Within DFT-r2SCAN, orthorhombic Cu2GeS2Te (Imm2) is found to have a bulk modulus B of 71 GPa. tetragonal NaHg2GaS4 (I-42m) (with the lattice vectors of AgHg2GaS4) was studied in DFT-PBEsol, where its bulk modulus B equals 65 GPa. rhombohedral PtAuAg2 (R-3m) was studied in EAM (force field), where its bulk modulus B equals 156 GPa. Within SG4, YLuLa2O6 (P-3m1) is found to have a bulk modulus B of 108 GPa. Within PET-MAD-S 1.6 (machine-learned potential), CaAl2Po4 (I422) is found to have a bulk modulus B of 25 GPa. monoclinic TiSnSe2Te2 (P2/m) was studied in rVV10, where its bulk modulus B equals 35 GPa. V4CrMo (Cmmm) was studied in PET-OMat-S (machine-learned potential), where its bulk modulus B equals 194 GPa. PtPd3Ni4 (I4/mmm) was studied in DFT-PBEsol, where its bulk modulus B equals 221 GPa.